DFT results

Calculations on the Ti(B) defect in cubic BAs (No. 216) (net spin 0 μB at charge +1 and 1 μB at charge 0, in a metastable form at charge +1) with DD-r2SCAN yield a donor level (+/0) above Ev of 0.36 eV and a donor ionization energy (+/0) of 1.52 eV. Calculations on the surface reaction SiH(CH3)3* → Si(CH3)3* + H* over Ir(111) at a Me-amd coverage of 2.5 per nm² (1.61 nm² cell, Me-amd: N,N'-dimethylacetamidinate) with harmonic transition-state theory on r2SCAN+rVV10//rev-vdW-DF2 (remark: the same calculation in rev-vdW-DF2 missed its lab check on clean surfaces' barriers; the path may rise further; only an estimate, as no saddle converged; may be too fast, as any rise to the separated fragments isn't counted) yield a log10(k1/s⁻¹), forward step, T = 200 °C of 11.7, a log10(k1/s⁻¹), forward step, T = 300 °C of 11.8, a log10(k1/s⁻¹), forward step, T = 400 °C of 11.9 and a log10 of the reactive uptake coefficient at 300 °C, excluding site blocking by the layer of -0.1. Calculations on the (Se(Si) + O(i)) complex in Si-I (charge +1, spin 1/2, about Cs symmetry, nucleus: Si with 3 Si at 2.33 to 2.35 Å and 1 Se at 2.59 Å, with the most spin, mean of 2 alike) with HSE06 (remark: probably depends on the cell's size; the isotropic part lacks core polarization) yield a ²⁹Si HFC Axx (principal value of smallest magnitude) of -34.8 MHz, a middle principal silicon-29 HFC value by magnitude of -35.1 MHz and a largest-magnitude principal value of the ²⁹Si hyperfine tensor of -88.3 MHz. With HSE06 on r2SCAN geometries, we obtain for an In atom (bonded to 5 O; 3.90 Å from the defect) at an O vacancy holding two H (charge +2; as one H on metal and a hydroxyl; the missing O was bonded to 2 In and 1 Zn; nearest metals Zn at 1.9 Å, In at 2.0 Å, In at 2.0 Å, In at 3.2 Å and Zn at 3.9 Å) in amorphous oxide of In and Zn in the atomic ratio 1:2 (remark: such values missed their lab check, which had only other elements; a learned potential made the glass) a ¹¹⁵In NQCC (C_Q) of 151 MHz. Calculations on the reaction Mn* + 2 Cl* + THF(g) → Mn vacancy + MnCl2(THF)(g) at a top Mn atom (originally bonded to 5 Cl) on MnCl2 (10-14) (1.58 nm² cell) with r2SCAN+rVV10 (remark: not checked against measurements) yield an overall reaction energy, normalised to the number of atoms removed of 1.76 eV. Calculations on Cr on Al's site in α-Al2O3 (R-3c) (charge -2, spin 5/2, about C3 symmetry, nucleus: Al with 6 O at 1.80 to 2.10 Å, 2.87 Å from the atom with the most spin, mean of 3 alike) with HSE06 (remark: the sign means little, as η is near 1) yield an aluminum-27 nuclear quadrupole coupling eQV_zz/h of -3.38 MHz and an electric field gradient asymmetry parameter of 0.92. Calculations on polar orthorhombic (Pca21) HfO2 with Sc on 9.38% of the cation sites and V on 9.38% of the cation sites (stress-free, one quasi-random Hf26Sc3V3O64 cell, single domain, axis 1 the long one and 3 along the polarization as counted from fluorite) with PBEsol (remark: not checked against measurements) yield a C11 of 265 GPa, a C22 of 334 GPa, a C33 of 333 GPa, a C23 of 108 GPa, a C13 of 57 GPa and a C12 of 95 GPa. With ωB97M-V/SMD//B3LYP-D4, we obtain for F⁻ attack on a Si(OSiH3)F2-OSiH3 cluster representing SiO2 with Si–O bond rupture in aqueous medium (no further explicit waters, etchant at 1 mol/L, associative path) (remark: this method missed its lab check; rough, as its top isn't a saddle; with so few waters the barrier may be far off) an effective activation Gibbs energy at 25 °C (maximum rise above the lowest preceding minimum, reactants included) of 121.6 kJ/mol, a lg(k/s⁻¹) per bond from Eyring theory at 25 °C and c(etchant) = 1 mol/L of -8.5 and a per-bond log_10(k_TST/L mol⁻¹ s⁻¹) at 25 °C in the dilute limit of 7.5. Calculations on an O atom (neighbours In at 2.10 Å (which has 6 O), In at 2.11 Å (6 O), Zn at 2.14 Å (5 O), In at 2.18 Å (4 O); 2.85 Å from the defect) at an O vacancy holding one H (charge 0; as H on metal; the missing O was bonded to 2 In and 1 Zn; nearest metals In at 2.1 Å, In at 2.2 Å, Zn at 2.8 Å, In at 3.5 Å and Zn at 3.7 Å) in amorphous oxide of In and Zn in the atomic ratio 2:1 with r2SCAN (remark: not checked against measurements; a learned potential made the glass; it may ionize in a larger cell; this form is never the stable one in HSE06) yield an A_iso(¹⁷O) of -76.0 MHz, a ¹⁷O hyperfine tensor eigenvalue closest to zero of -65.0 MHz, a ¹⁷O HFC tensor principal value of intermediate magnitude of -65.0 MHz and a ¹⁷O hyperfine principal value (largest in magnitude) of -99.0 MHz. Calculations on the insertion ZrF4(g) + SiF2(g) → Zr(SiF3)F3(g) with ωB97M-V//ωB97X-D3(BJ) (remark: this method missed its lab check on transition metals' reaction enthalpies; a species has a lower isomer) yield an enthalpy change of the reaction at 298 K of -40.3 kJ/mol, a reaction Gibbs energy ΔrG at 100 °C and 1 bar of 17.1 kJ/mol, a reaction Gibbs energy ΔrG at 200 °C and 1 bar of 33.7 kJ/mol, a reaction Gibbs energy ΔrG at 300 °C and 1 bar of 50.2 kJ/mol and a reaction Gibbs energy ΔrG at 400 °C and 1 bar of 66.8 kJ/mol. With RPBE + harmonic transition-state theory on rescaled rev-vdW-DF2 geometries and vibrations, we obtain for penetration of atomic nitrogen into the silicon-terminated (111) surface of NiSi2 (the most weakly bound atom of an adsorbed layer of 5.9 N atoms/nm² (3 per cell), with the others left on the surface, from its most stable site on the surface to that up to 2.58 Å deep) (remark: not checked against measurements; the layer reconstructs the surface, and other reconstructions may be lower; a whole plane shifted sideways, so it may depend on the slab's size; the saddle leads to a state with a displaced host atom) a base-10 logarithm of the rate constant in s⁻¹ at 200 °C of -1.9, a base-10 logarithm of the rate constant in s⁻¹ at 300 °C of 0.7 and a base-10 logarithm of the rate constant in s⁻¹ at 400 °C of 2.6. Calculations on the etch step (*N)2(*NH)SiF + HF(g) + H2O(g) → (*N)(*NH)SiF2 + *NH + H2O(g) (HF breaking the Si-N back bond (to *N), with H2O as the proton's relay) on β-Si3N4(0001) terminated with 6.0 NH2/nm² and 6.0 NH/nm² (1.50 nm² cell) with r2SCAN+rVV10 (remark: not checked against measurements) yield a total binding energy of the two co-adsorbed molecules before reaction (negative if bound) of -1.44 eV, a reaction energy at infinite separation of both reactants and products of 0.02 eV, an energy of reaction at the most favorable site found, from isolated reactants to desorbed products of -0.34 eV and a ΔE_rxn (separated reactants → adsorbed products, before desorption) of -0.47 eV.